{"compound": "HCOOH* → CHOH* + O* over Mo(110) carrying 1.1 PhMe/nm²", "system": "1.75 nm² surface supercell", "method": "rev-vdW-DF2", "stretched O-C bond length in the TS geometry (bond breaking) [angstrom]": 1.95, "ν_imag of the transition state (magnitude, slab frozen) [cm⁻¹]": 320, "q_Bader(ads) at the TS [e]": -1.19, "zero-point energy contribution to the forward activation barrier [eV]": -0.05}